Calculated properties

According to r2SCAN with HSE06 band edges, Vac_O in β-bismuth niobate (2i site, fractional coordinates 0.46, 0.17, 0.86, growth regime where this defect forms most readily) has a defect formation energy E^f for a mid-gap Fermi level of 0.29 eV.
At the DFT (r2SCAN) level, the (0001) surface of Zr6FeAl2 (P-62m) (ending in half a plane of Zr3Fe over Zr3Al2) shows a local moment on the iron atoms nearest the surface of 2.38 Bohr magnetons.
According to r2SCAN+rVV10, MnHfSe4 (P2/m) has a min. interlayer contact length of 3.68 Å.
According to DFT (r2SCAN), the (110) surface plane of Re₄PrSi₂ (Cmmm) (outermost layer Si, subsurface Re) has a mean of the two principal surface stresses (tension positive) of 1.3 N/m.
According to r2SCAN+U, a random alloy of Ca0.25Y0.75VO3 (Pnma) (remark: One of its two starts of the spins gave no result, and may have been far lower, so its energies are only upper limits) has a formation enthalpy of -3.2 eV/atom.
At the r2SCAN with HSE06 band edges level, Mgᵢ in MgTeO₄ (P2/c) (remark: further charges may be stable) shows a zero-phonon energy for hole capture at a centre of charge 0 of 2.80 eV, a reorganization energy for hole capture by the q = 0 defect of 0.94 eV, a mean phonon energy of the q → q + 1 hole-capture transition with q = 0 of 68 meV, a lower bound on the electron–phonon coupling strength (Huang–Rhys S) for hole capture at defect charge 0 of 13.8, a ΔE_b (classical, nonradiative hole capture, q = 0) of 0.92 eV and a peak photon energy emitted if hole capture by the 0 charge state is radiative of 1.86 eV.
At the r2SCAN with HSE06 band edges level, Vac_Ta in TaSr₂N₃ (C2/c) shows a (+1/+3) charge transition level above the VBM of 1.09 eV, a (+1/+3) charge transition level below the CBM of 2.42 eV, a (0/+1) charge transition level above the VBM of 1.68 eV, a (0/+1) charge transition level below the CBM of 1.83 eV, a (-1/0) charge transition level above the VBM of 2.55 eV and a (-1/0) charge transition level below the CBM of 0.96 eV.
According to r2SCAN+rVV10, NiSr₂Ba (Cmcm) has an exfoliation energy normalised by in-plane area of 46.6 meV Å⁻², an E_exfol/atom of 258 meV per atom, a single-layer electronic density of states at the Fermi energy of 0.58 per eV per atom, a monolayer work function of 2.65 eV and a monolayer total magnetic moment of 0.48 μB per formula unit.
According to r2SCAN with HSE06 band edges, Al on Ge's site in Er2Ge2O7 (P41212) (remark: further charges may be stable; 4f levels left out) has a (-1/0) charge transition level above the VBM of 1.43 eV and a (-1/0) charge transition level below the CBM of 4.34 eV.
At the hybrid DFT (HSE06) level, a randomly mixed alloy of La₀.₃₇₅Y₀.₆₂₅ScO₃ (Pnma) shows a theoretical fundamental gap including spin–orbit effects of 6.03 eV and a theoretical bowing constant of the band gap of 0.45 eV.
According to DFT (r2SCAN), a neutral Er vacancy in ErZn11Al (C2/m) (Er-rich) has an energy of formation with atoms fixed at their unrelaxed positions of 3.63 eV.
According to DFT (r2SCAN), the (010) surface plane of InCu₂SeS₂ (Cc) (outermost layer CuS, subsurface CuS and, on the other side, outermost layer InSe, subsurface CuS) has an averaged surface energy E_surf of 0.50 J/m² and a mean tensile surface stress averaged over in-plane directions of -0.1 N/m.